Computed values

| Compound | Space group | Method | Remark | Average volume per atom [Å3/atom] |
|---|---|---|---|---|
| monoclinic Hg2Zn3Se3Te2 | Cm | DFT-r2SCAN | - | 28 |
| orthorhombic Ba2CaO3 | Immm | rigid-ion Morse (force field) | - | 18 |
| tetragonal Hf4Fe2PdPtSb4 | I-4 | PBEsol+U | - | 19 |
| CuAuAg7 | P312 | MACE-MPA-0 (machine-learned potential) | - | 17 |
| triclinic GaAlSTeSe | P1 | PET-OMAD-S (machine-learned potential) | - | 26 |
| tetragonal Ca4PbTe5 | I4/mmm | r²SCAN+rVV10 | - | 33 |
| rhombohedral ordered Mo1.5W1.5Si | R32 | WC | - | 15 |
| PdRhNi2AsP | P4mm | HSEsol | - | 12 |
| tetragonal CaPb4Te4Se | I4/m | DFT-PBEsol | - | 32 |
| tetragonal Hf2NiSi2 | P4/mbm | DFT-r2SCAN | - | 16 |
| monoclinic K5H3F2 | C2/m | DFT-PBEsol | - | 20 |
| tetragonal ZrNi2Al5 | I4/mmm | EAM (force field) | doubtful: it relaxed to a cell whose proportions differ from the given one's by over 8% | 16 |